Ca2MgAu2 intermetallic (space group C2/m) / r2SCAN / colour CIELAB (L*) 89 / colour CIELAB (a*) -1 / colour CIELAB (b*) 6 / colour CIELAB (C*) 6